Simulation summary

According to LDA, NbVGa₆ (C2/m, #12) has a d_min(Ga–first shell) of 2.567 Å and a d_max from Ga to its first coordination shell of 2.879 Å. At the r2SCAN level, GaAl₆P₇ (Cm, #8) shows a d_min(Ga–first shell) of 2.369 Å and a d_max from Ga to its first coordination shell of 2.370 Å. According to PBE, Ga₆AlN₇ (C2/m, #12) has a d_min(Ga–first shell) of 2.113 Å and a d_max from Ga to its first coordination shell of 2.162 Å. At the PBEsol level, In₂Ga₅As₂Sb₅ (Cm, #8) shows a d_min(Ga–first shell) of 2.473 Å and a d_max from Ga to its first coordination shell of 2.666 Å. According to PBE+D3(BJ), SbGaSe₂Te (Cm, #8) has a d_min(Ga–first shell) of 2.614 Å and a d_max from Ga to its first coordination shell of 2.812 Å.